We ran DD-PBE0 on HSE06 geometries on the F_O-Li_Ga associate in β-gallium sesquioxide (C2/m) (charge 0, spin 1/2, on the Ga site with 4 O at a mean 1.84 Å and the O site with 3 Ga at a mean 1.91 Å, about C1 symmetry, nucleus: Li with 3 O at 1.82 to 1.95 Å and 1 F at 1.93 Å, part of the defect, 1.95 Å from the atom with the most spin) and found that its a_iso(⁷Li) is -2.97 MHz, its dipolar HFCC A_dip of ⁷Li (A∥ = A_iso + 2A_dip) is 2.91 MHz, its nuclear quadrupole coupling constant of lithium-7 is 0.18 MHz and its N↑ − N↓ in the atom's Voronoi cell is -0.003 electrons.
When the reaction O-Co(C5H5)* + H2O → O-Co(OH)* + CpH (co-reactant's ligand exchange; following O-H* + CoCp2 → O-Co(C5H5)* + CpH; the grafted Co is bonded to two O of the surface) on hydroxylated (-111) surface of monoclinic HfO2, bearing 2.3 terminal and 2.3 bridging OH groups per square nanometre (surface cell area 1.31 nm²) is calculated with HSE06-D3(BJ)//r²SCAN+rVV10 (remark: r2SCAN+rVV10 missed its lab check on barriers; a spin crossing wasn't calculated; the barrier may be largely the molecule's release from another site), the activation barrier relative to the adsorbed state is 1.34 eV, the ΔE‡ measured from the infinitely separated reactants is 0.05 eV, the reverse activation barrier measured from the adsorbed final state is 0.56 eV and the energetic span δE, max(Ej − Ei) with state j after state i, desorption included is 1.52 eV.
When vacancy-mediated Ag diffusion in hexagonal vanadium(III) nitride (P-6m2) (substitutional on the V site, paired with a V vacancy, chemical potentials limited by the elemental phases or spontaneous vacancy formation, competing compounds neglected) is calculated with r²SCAN (remark: this method missed its lab check; a structure wasn't relaxed in its final electronic state; diffusion in real samples may be far faster), the Q with thermal equilibrium vacancies (V-rich limit) is 6.80 eV and the Q with thermal equilibrium vacancies (N-rich limit) is 4.09 eV.
We ran HSE06 on Ca on Al's site next to Mg on Al's site in wurtzite AlN (P63mc) (charge +1, spin 3/2, about Cs symmetry, nucleus: Al with 4 N at 1.86 to 1.89 Å, 1.86 Å from the atom with the most spin, mean of 2 alike) (remark: a state with opposed spins is lower; the ground state is unsure; the isotropic part lacks core polarization) and found that its isotropic ²⁷Al HFCC is -8.94 MHz and its ²⁷Al anisotropic hyperfine constant b (A∥ = a + 2b) is 0.28 MHz.
When one Se atom on suspended graphene containing a double vacancy with its 4 rim C atoms replaced by O (activated complex for permeation) is calculated with r²SCAN+rVV10 (remark: bonds of the sheet break open; within the noise), the 3rd highest harmonic vibrational frequency of the guest (sheet fixed) is 79 cm-1.
When one impact of a neutral 25 eV Ar atom on HCl-treated α-cristobalite SiO2(101), 4.9 single silanols and 4.9 added HCl per nm² (0° incidence, line of flight 1.69 Å from H located 0.7 Å above the top and 1.79 Å from O located at the top, surface temperature 0 K) is calculated with r²SCAN molecular dynamics (remark: one trajectory, not a mean), the Ar projectile depth at deepest penetration (from the topmost host atom, positive downward) is 1.70 Å, the projectile–Cl distance of closest approach is 2.33 Å, the projectile–H distance of closest approach is 1.70 Å, the projectile–O distance of closest approach is 1.96 Å, the projectile–Si distance of closest approach is 1.64 Å and the energy of the most energetic Si recoil in the target is 2.10 eV.
When the band of the Si-N stretch of N bonded to two C, Hf and Si (one mode per cell) at the reacting site after the step HfCp(NMe2)3 → Hf(C5H5)(NMe2)2* + NMe2* on clean Si(100)-p(2×2) with buckled dimers (1.2 nm² supercell) is calculated with PBEsol (remark: the product may have lower forms), the vibrational frequency in the harmonic approximation is 545 cm-1.
We ran PBEsol on Ca/Hf co-substituted AlN in the layered hexagonal phase, kept flat, with cation-site fractions of 16.7% and 16.7%, respectively (lattice-matched in plane to wurtzite (0001), biaxially strained by +3%, one SQS supercell (Al32Ca8Hf8N48)) (remark: not checked against measurements) and found that its energy relative to the wurtzite film is 114.4 meV per formula unit.
We ran r²SCAN on an O atom (bonded to 3 Ga; 2.04 Å from the defect) at an O vacancy with two H 4.0 and 5.8 Å away (charge +2; as one H on metal and a hydroxyl; the missing O was bonded to 3 Ga; the metals nearest to the vacant site are Ga at 2.1 Å, Ga at 2.2 Å, Ga at 2.6 Å, Ga at 2.8 Å and Ga at 3.0 Å) in amorphous In-Ga-O with In:Ga = 1:5 (remark: not checked against measurements; a learned potential made the glass; includes a lasting rearrangement of the glass; without the cell's charged background, about 0.2 eV higher per unit of positive charge; with the core hole its sign may differ) and found that its initial-state contribution to the O 1s binding energy shift from the average over O atoms in the defect-free film is 1.06 eV and its O 1s binding energy shift in the initial-state approximation, relative to the same atom without the defect is 0.70 eV.
We ran r²SCAN+rVV10 on BCl3 adsorbed on Ge(111)-(1×1)-Cl with monolayer Cl termination of the top Ge atoms (intact molecule, surface coverage 0.80 nm^-2) and found that its sum of the net atomic Bader charges over the adsorbate is 0.01 e and its shift in the local vacuum level above the surface upon adsorption is 0.00 eV.
We ran PBEsol on planar-constrained hexagonal h-AlN doped with Si on 6.25% of cation sites and charge-balanced by 2.08% cation vacancies (lattice-matched in plane to wurtzite (0001), biaxially strained by +1%, one SQS supercell (Al44Si3N48)) (remark: the same calculation in HSE06 missed its lab check) and found that its theoretical band gap Eg (counting any defect levels) is 3.20 eV.
We ran transition-state theory on RPBE//r²SCAN+rVV10 on the etch step Br2(g) → Br (on 1 As) + Br (on 1 In) (Br2 breaking its Br-Br bond) on uncovered InAs (110) crystal face (1.57 nm² supercell) (remark: not checked against measurements; a barrierless path may exist; the saddle may be that of another motion) and found that its log10 of the rate constant in s⁻¹ for reaction from the adsorbed state at 25 °C is 8.9, its log10 of the rate constant in s⁻¹ for reaction from the adsorbed state at 250 °C is 10.4 and its log10 of the rate constant in s⁻¹ for reaction from the adsorbed state at 600 °C is 11.2.
We ran HSE06 on K_i in YAG (yttrium aluminium garnet) (Ia-3d) and found that its K–O nearest-neighbour bond length for charge +1 is 2.18 Å.
We ran r²SCAN ΔSCF on r²SCAN+rVV10 geometries on a C atom (bonded to H and 2 C, and to O of the surface) of intact adsorbed CpH on Ir(111) with a quarter monolayer of O adsorbed at fcc hollows in a (2×2) pattern (adsorption density 0.98 nm⁻²) (remark: its lab check passed, but had no case like this; a bond of the surface opens) and found that its C 1s core-level binding energy (CLBE, Fermi-level reference, aligned to one measured peak) is 285.33 eV.
When interstitial Fe in wurtzite GaN (P63mc) (charge +2, 4 unpaired electrons, no free-carrier scattering, 1e20 defects/cm³, averaged over directions) is calculated with r²SCAN + T-matrix and Boltzmann transport (remark: this method missed its lab check on dopants that give free carriers; the defect's scattering is probably a little low; leaves out scattering by the defect's spin or reorientation), the lattice thermal conductivity at 300 K with defect scattering from force-constant changes only (defect mass neglected) is 92.9 W/mK.
We ran ωB97M-V/SMD//B3LYP-D4 on the first transition state in the aqueous cleavage of the Si-O bond of Si(OH)2-O in the ring Si(OH)2O(SiH2O)2 (a cluster model of strained SiO2) by H2F3⁻ (3 further explicit waters, etchant at 1 mol/L, associative path; at this point: Si-F forms and H transfer) and found that its Si–O(leaving group) Wiberg bond index is 0.69, its central Si atomic charge (IAO) is 1.91 e, its IAO charge q(O) of the leaving atom is -1.02 e and its Si-F Wiberg bond order (forming bond) is 0.19.
We ran r²SCAN on Te on O's site in alpha-Al2O3 (R-3c) (net spin 1 μB at charge +5 and 0 μB at charge +4, in a metastable form at charge +4) (remark: it has rearranged away from the named sites; an unsure charge correction; such values missed their lab check) and found that its 0 K emission peak width (FWHM) for capture of a CBM electron by the +5 charge state is 0.62 eV.
We ran r²SCAN on the recoil ejection of N from the surface of initially bare Cu(110), then modified (added N: 8.4 per nm²) (kick along the outward normal to the N atom, which has 4 N-Cu bonds to the surface and is outermost, 0.72 nm² cell at 0 K) and found that its pre-kick mean N-Cu bond length to the surface is 1.82 Å, its Bader charge on the kicked N atom before the kick is -1.11 e and its mean partial charge from Bader analysis on the copper attached to it before momentum transfer is 0.51 e.
When the dissociation of adsorbed CH3CH2I into adsorbed CH3CHI and H on Mo(110) with 2.3 preadsorbed Cp ligands per nm² (1.75 nm² surface supercell) is calculated with RPBE//rev-vdW-DF2 (remark: any barrier to entering the layer is left out; only an estimate, as no saddle converged; a reactant or product has no intact minimum; further bonds break past the saddle), the transition-state energy relative to the gas-phase reactant is 0.69 eV.
When an In atom (bonded to 6 O; 3.61 Å from the defect) at interstitial H (charge -1; as H on metal; nearest metals Zn at 1.6 Å, Zn at 1.7 Å, In at 3.3 Å, Zn at 3.5 Å and In at 3.6 Å) in amorphous In-Zn-O with In:Zn = 1:1 is calculated with LAK on r²SCAN geometries (remark: such values missed their lab check, which had only other elements; a learned potential made the glass; usually not the lowest form at this charge), the ¹¹⁵In quadrupolar coupling constant C_Q is -177 MHz.
When randomly placed Ge atoms on Al sites in NiAl (Pm-3m) (11.8 per 100 lattice sites, or 24% of the Al sites, atoms at rest, averaged over directions) is calculated with r²SCAN + Kubo-Greenwood on PBEsol geometries, the electrical resistivity in the T → 0 limit is 6.5 μΩ cm and the residual resistivity per unit defect concentration is 0.55 μΩ cm per % of sites.
We ran RPBE ΔSCF on r²SCAN+rVV10 geometries on a C atom (bonded to 3 H and Si; one of 2 alike) of intact adsorbed SiMe2Cl2 on bare (0001)-oriented ruthenium surface (adsorption density 0.99 nm⁻²) (remark: its lab check passed, but had no case like this; at best metastable, as a reacted form is lower; the hole is probably overscreened in this small cell) and found that its C 1s core-level binding energy (CLBE, Fermi-level reference, aligned to one measured peak) is 284.74 eV.
We ran RPBE on O at the Σ13(510)[001] symmetric tilt GB in bcc W (1.3 solutes per nm² of boundary) (remark: the same calculation in r2SCAN missed its lab check) and found that its E_seg at the most stable site (reference: most stable site in bulk W, negative = bound) is -3.15 eV.
We ran ωB97X-D3(BJ) on gaseous Se(NHMe)(NEtMe)⁺ (doublet, cation of: (ethylmethylamido)(methylamido)selenium) (remark: the ion is at best metastable) and found that its Hirshfeld charge q(Se) is 0.42 e, its Hirshfeld fragment charge, NHMe is 0.15 e, its sum of Hirshfeld atomic charges over the ethylmethylamido ligand is 0.43 e, its integrated spin density on the Se atom (Hirshfeld partitioning) is 0.37, its Hirshfeld α−β population summed over the NHMe ligand is 0.03 and its Hirshfeld spin population of the ethylmethylamido group is 0.60.
We ran RPBE//rev-vdW-DF2 on CH3C(CH3)NCHCH2_ads → CH3C(CH3)NCHCH_ads + H_ads on aluminum-terminated Ni2Al3(10-11) and found that its activation energy from the adsorbed reactant is 1.36 eV and its transition-state energy relative to the gas-phase reactant is -0.29 eV.
When a surface O atom (bonded to 2 Ta; 1.9 Å below the adsorbate-free surface's top heavy atom) beside the adsorbed product of the step O-H* + O-Ta(NMe2)4* → (O)2Ta(NMe2)3* + HNMe2 (earlier: Ta(NMe2)5 binds at O-H and loses NMe2 as HNMe2) on am-Ta2O5 with a surface OH concentration of 4.7 per nm² (adsorption density 0.79 nm⁻²) is calculated with PBEsol ΔSCF on r²SCAN+rVV10 geometries (remark: its lab check passed, but had no case like this; one small patch, and a learned potential made the glass; the surface is metastable, as it has a lower form; the product may have lower forms), the O 1s binding energy (referenced to the vacuum level of the adsorbate-free surface, calibrated to one measured line) is 535.09 eV and the ΔEB(O 1s) relative to the substrate line is -0.25 eV.
We ran r²SCAN on the P63mc phase of ZnO incorporating 2.6×10²¹ Pb atoms per cm³ in place of 6.25% of its Zn atoms (periodic charge-neutral doping, pristine r2SCAN lattice constants, SOC not included) (remark: not checked against measurements) and found that its shift of the valence band maximum on doping, referenced to the host atomic cores is 0.069 eV, its spectral weight PKm(k) of the valence band edge state is 77 % and its projection of the VBM state onto Pb is 0.1 %.
We ran r²SCAN on P on Ge's site next to Y on Ge's site in alpha-quartz GeO2 (P3121) (charge 0, C1 symmetry, local vibrational mode: the highest of 9, mainly a stretch of O-P) (remark: its lab check passed, but had no case like this) and found that its vibrational frequency in the harmonic approximation is 1192 cm-1 and its harmonic vibrational frequency with ¹⁸O substituted for ¹⁶O at an O site 1.49 Å from the defect P atom is 1156 cm-1.
We ran PW6B95-D3(BJ)//ωB97X-D3(BJ) on the reactant complex of the gas-phase reaction HfCp2Cl2 + SiH(OSiH3)3 → HfHCpCl2 + Si(OSiH3)3(cyclo[CHCHCHCHCH]) (singlet; second reactant: a molecular model of a hydride; surface modeled: silica) (remark: not checked against measurements) and found that its ΔH(298 K) relative to separated reactants is -33.3 kJ mol⁻¹.
We ran r²SCAN on an O atom (bonded to 1 In and 2 Ga; 2.98 Å from the defect) at an O vacancy (charge 0; the missing O was bonded to 2 In and 1 Ga; nearest metals Ga at 1.6 Å, In at 2.0 Å, In at 2.3 Å, In at 3.6 Å and In at 3.7 Å) in amorphous In-Ga oxide (In:Ga = 1:1) (remark: not checked against measurements; a learned potential made the glass; with the core hole its sign may differ) and found that its initial-state contribution to the O 1s binding energy shift from the average over O atoms in the defect-free film is -0.03 eV and its O 1s binding energy shift in the initial-state approximation, relative to the same atom without the defect is -0.05 eV.
We ran CCSD(T)//ωB97X-D3(BJ) on the gas-phase dissociative ionization e⁻ + BMe3(thf) → BMe3 + THF⁺ + 2 e⁻ (thf: tetrahydrofuran) (remark: not checked against measurements) and found that its thermodynamic threshold (T = 0 K) is 9.76 eV.
We ran r²SCAN-D4//ωB97X-D3(BJ) on the BCl2⁺ + NiPr2 + 2e⁻ channel in electron ionization of gas-phase BCl2(NiPr2) (remark: not checked against measurements) and found that its thermodynamic threshold (T = 0 K) is 12.26 eV.